First-principles data

EV93 predicts that intermetallic Ag7Al in I4/mmm has a mean density of states in a window of roughly ±0.2 eV centred on EF of 0.272 states/eV per atom.
rev-vdW-DF2 gives the (010) surface of tantalum tungsten boride (TaW2B4) in Immm (8.0 Å thick film) a mean density of states in a window of roughly ±0.2 eV centred on EF of 0.475 states/eV per atom.
HSE06 hybrid DFT predicts that intermetallic MgScPt in P-62m has a mean density of states in a window of roughly ±0.2 eV centred on EF of 0.550 states/eV per atom.
HSE06 hybrid DFT predicts that a (11-20) film of Ti6GaN (about 12 Å thick (on the ordered crystal's own axes)) has a mean density of states in a window of roughly ±0.2 eV centred on EF of 0.639 states/eV per atom.
HSE06 hybrid DFT gives a (10-10)-cut slab of molybdenum vanadium carbide (MoVC2) (around 10 angstroms thick, outermost carbon swapped out for silicon) a mean density of states in a window of roughly ±0.2 eV centred on EF of 0.573 states/eV per atom.
WC gives the intermetallic RhPt2(001) surface in I41/amd (17.4 Å thick film) a mean density of states in a window of roughly ±0.2 eV centred on EF of 1.836 states/eV per atom.
HSE06 hybrid DFT gives the (110) surface of Ti2Pd3 in Cmcm (17.8 Å film) a mean density of states in a window of roughly ±0.2 eV centred on EF of 0.532 states/eV per atom.
HSE06 hybrid DFT predicts that the intermetallic HfNb2Sn(100) surface in P21/m (4.2 Å thick film) has a mean density of states in a window of roughly ±0.2 eV centred on EF of 0.833 states/eV per atom.